Relaxed structures from a DFT study of an Al vacancy near the interface of pseudomorphic Al0.5Ga0.5N on GaN(0001)

They can include metastable forms and reference structures, such as a clean host or a free molecule. Learned potentials proposed many of the starting structures, and made any amorphous part.

A periodic cell (Al79Ga240N320, charge +3), relaxed in HSE06:
639
Lattice="12.7344 11.0283 0 -12.7344 11.0283 0 0 0 25.6158" pbc="T T T"
N 6.326 7.35 0.574
N -0.008 1.837 0.725
N -4.783 4.596 0.679
N -1.597 4.598 0.726
N 1.579 4.593 0.689
N 4.765 4.594 0.691
N -6.376 7.351 0.678
N -3.189 7.355 0.726
N -0.014 7.359 0.69
N 3.173 7.362 0.689
N -11.152 10.105 0.723
N -7.969 10.107 0.675
N -4.781 10.111 0.724
N -1.604 10.114 0.683
N 1.577 10.123 0.737
N 4.762 10.121 0.69
N 7.95 10.113 0.729
N 11.128 10.107 0.676
N -9.562 12.861 0.673
N -6.374 12.867 0.717
N -3.196 12.872 0.678
N -0.01 12.876 0.726
N 3.172 12.871 0.682
N 6.363 12.872 0.726
N 9.54 12.865 0.68
N -4.791 15.629 0.672
N -1.604 15.63 0.719
N 1.578 15.626 0.678
N 4.77 15.627 0.723
N -3.206 18.384 0.716
N -0.02 18.379 0.676
N 3.175 18.381 0.722
Ga -3.198 3.677 1.342
Ga -4.789 6.433 1.34
Ga 1.564 6.428 1.345
Ga 4.761 6.443 1.322
Ga -6.38 9.185 1.337
Ga 6.346 9.193 1.329
Ga -7.974 11.935 1.339
Ga -1.605 11.949 1.344
Ga 11.128 11.945 1.343
Ga -3.191 14.702 1.343
Ga 3.17 14.713 1.342
Ga -4.805 17.463 1.321
Ga 1.578 17.462 1.338
Ga -0.014 20.214 1.341
Ga -0.014 3.673 1.36
Ga 3.143 3.657 1.355
Ga -1.602 6.436 1.361
Ga -9.553 9.19 1.351
Ga -3.188 9.193 1.356
Ga -0.023 9.195 1.353
Ga 3.171 9.211 1.362
Ga 9.551 9.199 1.363
Ga -11.152 11.941 1.355
Ga -4.774 11.944 1.356
Ga 1.585 11.967 1.366
Ga 4.761 11.967 1.354
Ga 7.956 11.964 1.365
Ga -6.354 14.695 1.365
Ga -0.003 14.715 1.355
Ga 6.366 14.718 1.356
Ga -1.596 17.464 1.356
Ga 4.773 17.468 1.351
N -3.192 3.674 3.297
N -0.005 3.677 3.307
N 3.177 3.676 3.294
N -4.783 6.433 3.296
N -1.596 6.435 3.308
N 1.586 6.435 3.292
N 4.769 6.434 3.265
N -9.557 9.193 3.301
N -6.376 9.191 3.293
N -3.188 9.193 3.305
N -0.009 9.192 3.303
N 3.177 9.191 3.3
N 6.355 9.182 3.277
N 9.542 9.191 3.303
N -11.148 11.949 3.302
N -7.968 11.948 3.292
N 4.767 11.948 3.301
N 7.952 11.947 3.308
N 11.132 11.945 3.296
N -4.781 11.952 3.303
N -1.602 11.951 3.297
N 1.587 11.953 3.311
N -6.376 14.709 3.297
N -3.197 14.709 3.293
N -0.009 14.71 3.304
N 3.174 14.706 3.296
N 6.362 14.706 3.305
N -4.798 17.467 3.271
N -1.605 17.465 3.301
N 1.579 17.463 3.293
N 4.77 17.464 3.302
N -0.012 20.218 3.294
Ga -0.009 1.836 3.939
Ga -4.781 4.598 3.941
Ga -1.601 4.595 3.941
Ga 1.582 4.597 3.943
Ga 4.766 4.598 3.935
Ga -6.373 7.353 3.938
Ga -3.192 7.353 3.939
Ga -0.008 7.355 3.944
Ga 3.176 7.352 3.935
Ga 6.354 7.353 3.937
Ga -11.15 10.107 3.936
Ga -7.965 10.108 3.938
Ga -4.784 10.108 3.937
Ga -1.601 10.113 3.944
Ga 1.581 10.113 3.943
Ga 4.769 10.112 3.94
Ga 7.948 10.108 3.937
Ga 11.137 10.111 3.943
Ga -9.557 12.862 3.942
Ga -6.376 12.862 3.939
Ga -3.191 12.869 3.942
Ga -0.01 12.871 3.941
Ga 3.177 12.873 3.947
Ga 6.36 12.871 3.944
Ga 9.545 12.868 3.944
Ga -4.783 15.629 3.937
Ga -1.601 15.626 3.939
Ga 1.585 15.628 3.94
Ga 4.768 15.626 3.937
Ga -3.198 18.381 3.935
Ga -0.008 18.382 3.94
Ga 3.175 18.381 3.934
N -0.005 1.838 5.892
N -4.779 4.595 5.894
N -1.596 4.595 5.894
N 1.589 4.597 5.893
N 4.77 4.6 5.886
N -6.371 7.353 5.892
N -3.188 7.353 5.893
N -0.002 7.352 5.895
N 3.182 7.351 5.887
N 6.359 7.352 5.887
N -11.149 10.11 5.89
N -7.964 10.111 5.891
N -4.78 10.111 5.891
N -1.596 10.111 5.896
N 1.589 10.109 5.895
N 4.772 10.107 5.891
N 7.949 10.106 5.89
N 11.134 10.108 5.895
N -9.555 12.869 5.892
N -6.373 12.87 5.89
N -3.189 12.87 5.894
N -0.005 12.867 5.894
N 3.18 12.866 5.898
N 6.362 12.865 5.896
N 9.545 12.865 5.896
N -4.783 15.628 5.888
N -1.6 15.625 5.892
N 1.586 15.624 5.893
N 4.77 15.623 5.892
N -3.195 18.379 5.888
N -0.008 18.381 5.892
N 3.177 18.381 5.889
Ga -3.188 3.677 6.531
Ga -0.006 3.676 6.53
Ga 3.18 3.677 6.53
Ga -4.78 6.434 6.529
Ga -1.597 6.433 6.53
Ga 1.589 6.435 6.532
Ga 4.77 6.434 6.535
Ga -9.556 9.19 6.526
Ga -6.371 9.191 6.527
Ga -3.189 9.191 6.53
Ga -0.005 9.191 6.531
Ga 3.18 9.19 6.533
Ga 6.361 9.19 6.534
Ga 9.543 9.189 6.531
Ga -11.148 11.947 6.528
Ga -7.963 11.947 6.528
Ga -4.781 11.947 6.528
Ga -1.597 11.949 6.531
Ga 1.587 11.948 6.532
Ga 4.771 11.947 6.533
Ga 7.953 11.946 6.532
Ga 11.138 11.948 6.53
Ga -6.373 14.706 6.53
Ga -3.19 14.706 6.529
Ga -0.005 14.706 6.529
Ga 3.18 14.707 6.53
Ga 6.362 14.706 6.53
Ga -4.783 17.463 6.533
Ga -1.6 17.463 6.529
Ga 1.587 17.463 6.527
Ga 4.77 17.462 6.527
Ga -0.005 20.219 6.528
N -3.185 3.676 8.486
N -0.001 3.676 8.486
N 3.184 3.678 8.485
N -4.776 6.433 8.484
N -1.592 6.433 8.487
N 1.593 6.435 8.487
N 4.774 6.434 8.492
N -9.554 9.19 8.483
N -6.369 9.19 8.482
N -3.185 9.19 8.486
N -0.001 9.19 8.486
N 3.184 9.188 8.492
N 6.364 9.187 8.49
N 9.545 9.189 8.491
N -11.145 11.948 8.485
N -7.961 11.948 8.482
N -4.778 11.947 8.485
N -1.594 11.947 8.485
N 1.59 11.946 8.489
N 4.773 11.944 8.489
N 7.956 11.944 8.49
N 11.14 11.947 8.485
N -6.371 14.707 8.489
N -3.189 14.706 8.485
N -0.003 14.704 8.486
N 3.182 14.704 8.485
N 6.365 14.703 8.487
N -4.781 17.463 8.489
N -1.598 17.463 8.487
N 1.589 17.461 8.482
N 4.773 17.461 8.484
N -0.003 20.219 8.483
Ga -0.003 1.838 9.119
Ga -4.776 4.596 9.117
Ga -1.594 4.595 9.121
Ga 1.59 4.596 9.118
Ga 4.772 4.596 9.127
Ga -6.368 7.353 9.115
Ga -3.186 7.351 9.12
Ga -0.001 7.353 9.119
Ga 3.182 7.35 9.129
Ga 6.365 7.352 9.128
Ga -11.145 10.108 9.117
Ga -7.96 10.109 9.114
Ga -4.779 10.107 9.118
Ga -1.593 10.109 9.118
Ga 1.588 10.108 9.122
Ga 4.775 10.108 9.126
Ga 7.954 10.108 9.126
Ga 11.142 10.11 9.115
Ga -9.552 12.866 9.115
Ga -6.371 12.864 9.117
Ga -3.185 12.866 9.115
Ga -0.003 12.865 9.12
Ga 3.182 12.867 9.118
Ga 6.364 12.866 9.12
Ga 9.55 12.867 9.117
Ga -4.777 15.625 9.122
Ga -1.595 15.622 9.117
Ga 1.591 15.624 9.115
Ga 4.772 15.624 9.119
Ga -3.189 18.379 9.125
Ga -0.001 18.381 9.114
Ga 3.181 18.38 9.116
N -0.002 1.837 11.079
N -4.772 4.596 11.074
N -1.592 4.594 11.081
N 1.594 4.596 11.075
N 4.773 4.598 11.092
N -3.183 7.349 11.08
N 3.186 7.348 11.094
N -6.364 7.352 11.072
N 0.005 7.353 11.077
N 6.369 7.353 11.093
N -11.144 10.107 11.077
N -7.956 10.109 11.07
N -4.776 10.105 11.077
N -1.587 10.108 11.076
N 1.591 10.106 11.083
N 4.781 10.107 11.089
N 7.952 10.105 11.093
N 11.145 10.111 11.073
N -9.548 12.867 11.072
N -6.369 12.863 11.077
N -3.181 12.865 11.072
N -0.001 12.863 11.08
N 3.186 12.866 11.076
N 6.365 12.865 11.082
N 9.554 12.868 11.075
N -4.773 15.628 11.084
N -1.593 15.62 11.078
N 1.594 15.624 11.072
N 4.774 15.621 11.079
N -3.19 18.376 11.091
N 0.002 18.381 11.072
N 3.182 18.378 11.076
Ga -3.184 3.677 11.714
Ga 0.002 3.677 11.705
Ga 3.178 3.671 11.713
Ga -4.776 6.432 11.713
Ga -1.588 6.434 11.706
Ga 1.588 6.429 11.716
Ga 4.781 6.434 11.724
Ga -9.547 9.19 11.7
Ga -6.369 9.187 11.711
Ga -3.181 9.189 11.703
Ga -0.002 9.186 11.718
Ga 3.183 9.191 11.707
Ga 6.365 9.185 11.732
Ga 9.557 9.193 11.7
Ga -11.14 11.947 11.701
Ga -7.961 11.942 11.71
Ga -4.773 11.944 11.7
Ga -1.593 11.943 11.712
Ga 1.594 11.947 11.705
Ga 4.774 11.949 11.714
Ga 11.143 11.947 11.712
Ga 7.962 11.953 11.701
Ga -6.365 14.699 11.7
Ga -3.182 14.698 11.709
Ga 0.004 14.703 11.7
Ga 3.182 14.704 11.712
Ga 6.37 14.708 11.702
Ga -4.78 17.46 11.729
Ga -1.585 17.459 11.698
Ga 1.592 17.46 11.71
Ga 4.779 17.463 11.7
Ga 0 20.217 11.71
N -3.208 3.662 13.684
N 0.036 3.695 13.664
N 3.151 3.655 13.683
N -4.8 6.416 13.683
N 1.565 6.413 13.688
N -1.554 6.451 13.665
N 4.817 6.453 13.703
N -9.517 9.206 13.656
N -6.394 9.171 13.68
N -3.148 9.205 13.66
N -0.024 9.168 13.691
N 3.215 9.207 13.668
N 6.34 9.165 13.729
N 9.589 9.211 13.661
N -7.987 11.926 13.679
N -1.616 11.925 13.683
N 4.748 11.932 13.688
N 11.117 11.932 13.683
N -11.11 11.963 13.657
N -4.74 11.96 13.656
N 1.626 11.962 13.664
N 7.994 11.97 13.661
N -6.333 14.713 13.657
N -3.206 14.681 13.68
N 0.035 14.719 13.658
N 3.157 14.687 13.682
N 6.402 14.724 13.66
N -4.808 17.446 13.723
N 1.567 17.443 13.679
N -1.553 17.475 13.657
N 4.811 17.479 13.657
N -0.026 20.2 13.68
Al -4.77 15.602 14.246
Ga 0.009 1.841 14.272
Al -4.771 4.597 14.259
Ga -1.584 4.598 14.276
Al 1.593 4.594 14.267
Ga 4.777 4.574 14.263
Al 0.004 7.348 14.269
Al 6.369 7.348 14.306
Al -6.363 7.351 14.258
Ga -3.176 7.351 14.275
Ga 3.175 7.356 14.271
Ga -11.134 10.109 14.269
Al -7.956 10.105 14.258
Ga -4.769 10.104 14.271
Al -1.589 10.104 14.26
Ga 1.594 10.111 14.28
Al 4.764 10.117 14.257
Ga 7.978 10.123 14.258
Al 11.154 10.114 14.256
Al -9.55 12.858 14.258
Ga -6.362 12.854 14.268
Al -3.18 12.856 14.255
Ga 0.005 12.865 14.271
Al 3.183 12.87 14.258
Ga 6.373 12.875 14.269
Al 9.558 12.873 14.258
Ga -1.582 15.619 14.266
Al 1.595 15.623 14.256
Ga 4.781 15.628 14.27
Ga -3.16 18.386 14.255
Al 0.01 18.38 14.254
Ga 3.192 18.382 14.269
N -4.795 15.576 16.147
N 0.037 1.857 16.235
N -4.8 4.578 16.159
N -1.553 4.614 16.24
N 1.567 4.583 16.172
N 4.803 4.581 16.221
N -6.392 7.331 16.157
N -0.018 7.329 16.176
N -3.144 7.365 16.238
N 3.204 7.37 16.239
N -11.108 10.122 16.23
N -7.986 10.085 16.156
N -4.739 10.117 16.232
N -1.615 10.083 16.161
N 1.629 10.122 16.25
N 4.728 10.105 16.166
N 8.008 10.144 16.231
N 11.12 10.095 16.157
N -9.579 12.837 16.155
N -3.208 12.834 16.155
N -6.332 12.869 16.228
N 0.034 12.88 16.234
N 3.151 12.854 16.16
N 6.401 12.887 16.236
N 9.53 12.856 16.159
N -1.557 15.636 16.232
N 1.563 15.606 16.156
N 4.809 15.641 16.232
N -3.125 18.403 16.226
N -0.019 18.363 16.154
N 3.22 18.396 16.23
N 6.343 7.33 16.313
Ga 6.365 9.281 16.735
Ga -4.688 17.399 16.728
Ga 3.169 3.647 16.807
Ga -3.183 3.682 16.796
Al 0.012 3.68 16.8
Ga -4.777 6.431 16.797
Al -1.578 6.435 16.803
Ga 1.584 6.425 16.824
Al 4.71 6.373 16.756
Al -9.539 9.191 16.791
Ga -6.371 9.181 16.796
Al -3.173 9.188 16.794
Ga -0.006 9.181 16.803
Al 3.184 9.186 16.808
Al 9.576 9.201 16.782
Al -11.133 11.944 16.792
Ga -7.964 11.933 16.798
Al -4.766 11.937 16.79
Ga -1.592 11.931 16.794
Ga 11.145 11.949 16.794
Al 1.6 11.952 16.792
Ga 4.763 11.971 16.793
Al 7.979 11.977 16.787
Al -6.361 14.683 16.788
Ga -3.171 14.672 16.789
Al 0.015 14.704 16.788
Ga 3.179 14.71 16.793
Al 6.379 14.718 16.79
Al -1.556 17.458 16.784
Ga 1.597 17.457 16.791
Al 4.789 17.467 16.791
Ga 0.003 20.214 16.792
N 0.047 3.701 18.7
N 4.802 6.412 18.673
N -1.531 6.455 18.704
Al 6.377 7.34 18.663
N -9.513 9.207 18.688
N -3.138 9.204 18.691
N 3.233 9.19 18.73
N 9.588 9.21 18.689
N -11.108 11.959 18.687
N -4.732 11.954 18.686
N 1.633 11.965 18.693
N 8 11.974 18.691
N -6.315 14.709 18.673
N 0.041 14.723 18.688
N 6.408 14.73 18.69
N -4.775 17.428 18.744
N -1.549 17.478 18.686
N 4.817 17.482 18.689
N 3.149 3.644 18.755
N -3.205 3.665 18.761
N -4.795 6.417 18.76
N 1.613 6.428 18.82
N -6.393 9.168 18.758
N -0.019 9.167 18.771
N 6.342 9.188 18.756
N -7.985 11.923 18.76
N -1.612 11.92 18.758
N 4.748 11.937 18.762
N 11.116 11.931 18.758
N -3.203 14.675 18.756
N 3.156 14.692 18.757
N 1.567 17.444 18.755
N -0.031 20.199 18.756
Ga 0.02 1.842 19.323
Al -4.771 4.6 19.324
Ga -1.571 4.602 19.33
Al 1.606 4.581 19.338
Al -6.364 7.348 19.324
Al 0.018 7.349 19.343
Ga -3.163 7.355 19.326
Ga -11.128 10.11 19.322
Al -7.959 10.099 19.324
Ga -4.761 10.102 19.323
Al -1.592 10.099 19.326
Ga 1.595 10.118 19.321
Al 4.768 10.125 19.308
Ga 7.987 10.13 19.293
Al 11.152 10.113 19.32
Al -9.554 12.85 19.33
Al -3.182 12.843 19.313
Ga -6.351 12.854 19.327
Ga 0.008 12.871 19.319
Al 3.175 12.878 19.317
Ga 6.381 12.889 19.316
Al 9.562 12.877 19.317
Al -4.778 15.589 19.294
Ga -1.575 15.619 19.313
Al 1.591 15.625 19.32
Ga 4.788 15.636 19.323
Ga -3.151 18.389 19.29
Al 0.01 18.38 19.314
Ga 3.2 18.386 19.322
Ga 4.796 4.55 19.391
Ga 3.265 7.34 19.358
N -4.801 4.58 21.22
N 1.571 4.568 21.239
N -6.395 7.327 21.219
N 0.011 7.332 21.244
N -7.992 10.075 21.22
N -1.616 10.079 21.224
N 4.724 10.144 21.216
N 11.098 10.086 21.217
N -9.608 12.796 21.222
N -3.208 12.818 21.212
N 3.132 12.871 21.216
N 9.533 12.862 21.213
N -4.803 15.564 21.2
N 1.551 15.612 21.216
N -0.027 18.363 21.211
N 0.03 1.849 21.289
N 4.814 4.412 21.257
N -1.546 4.615 21.295
N -3.134 7.363 21.29
N -11.121 10.109 21.287
N -4.732 10.102 21.288
N 1.615 10.144 21.291
N 7.996 10.146 21.273
N -6.305 12.831 21.291
N 0.023 12.892 21.285
N 6.404 12.899 21.288
N -1.567 15.642 21.285
N 4.807 15.645 21.288
N -3.148 18.401 21.271
N 3.218 18.395 21.287
N 3.346 7.393 21.471
Ga 3.208 3.639 21.82
Ga -7.969 11.929 21.84
Al -6.396 14.66 21.829
Ga -3.182 3.691 21.86
Al 0.008 3.666 21.865
Ga -4.778 6.433 21.858
Al -1.578 6.433 21.864
Ga 1.559 6.369 21.92
Al -9.546 9.188 21.856
Ga -6.375 9.177 21.855
Al -3.172 9.181 21.861
Ga -0.014 9.186 21.875
Al 9.566 9.204 21.866
Al 3.166 9.329 21.913
Al -11.147 11.927 21.855
Al -4.758 11.913 21.854
Ga -1.591 11.926 21.86
Ga 11.139 11.946 21.857
Al 1.58 11.981 21.862
Ga 4.744 12.049 21.866
Al 7.993 12.02 21.858
Ga -3.155 14.631 21.852
Al 0.009 14.712 21.857
Ga 3.168 14.73 21.86
Al 6.379 14.735 21.86
Ga -4.472 17.241 21.934
Al -1.532 17.457 21.853
Ga 1.594 17.462 21.857
Al 4.786 17.47 21.858
Ga -0.008 20.212 21.856
Ga 6.342 9.579 21.957
N 4.582 7.14 22.076
N 4.649 6.946 23.319
N 7.992 11.986 23.748
N -6.326 14.701 23.747
N -1.578 17.486 23.744
N 3.111 3.622 23.812
N -3.22 3.663 23.818
N 0.028 3.69 23.761
N -4.814 6.417 23.817
N -1.569 6.453 23.759
N -9.524 9.207 23.754
N -6.404 9.169 23.816
N -3.148 9.206 23.757
N -0.042 9.179 23.829
N 6.334 9.242 23.806
N 9.573 9.217 23.751
N 3.177 9.297 23.781
N -11.135 11.944 23.754
N -8.001 11.922 23.814
N -1.629 11.933 23.818
N 11.097 11.927 23.816
N -4.727 11.951 23.753
N 1.611 12.001 23.755
N 4.734 11.958 23.816
N -3.233 14.689 23.808
N 0.022 14.739 23.752
N 3.142 14.701 23.816
N 6.399 14.736 23.754
N -4.845 17.445 23.77
N 1.547 17.447 23.814
N 4.805 17.486 23.754
N -0.05 20.193 23.814
N 1.508 6.403 23.85
Al 6.392 7.432 24.31
Ga -0.006 1.834 24.393
Al -4.781 4.603 24.399
Ga -1.593 4.6 24.394
Al 1.562 4.574 24.421
Al -6.376 7.35 24.397
Ga -3.191 7.354 24.393
Al -0.054 7.36 24.419
Ga 3.014 7.458 24.398
Ga -11.148 10.093 24.39
Al -7.969 10.093 24.393
Ga -4.77 10.092 24.391
Al -1.612 10.113 24.405
Al 11.144 10.116 24.399
Ga 1.54 10.175 24.417
Al 4.731 10.169 24.439
Ga 8.005 10.165 24.422
Al -9.591 12.802 24.393
Ga -6.345 12.795 24.387
Al -3.189 12.857 24.402
Ga -0.012 12.892 24.396
Al 3.162 12.895 24.407
Ga 6.372 12.899 24.4
Al 9.552 12.882 24.402
Al -4.794 15.591 24.415
Ga -1.593 15.628 24.392
Al 1.579 15.633 24.399
Ga 4.776 15.639 24.392
Ga -3.155 18.413 24.409
Al -0.007 18.38 24.399
Ga 3.185 18.383 24.389
Ga 4.76 4.234 24.451
